Simulation summary

| formula | space group | functional | remark | formation energy [eV/atom] |
|---|---|---|---|---|
| ZrNb₇N₈ | No. 47 | BLYP | doubtful: it includes the strain energy of another functional's geometry | -0.94 |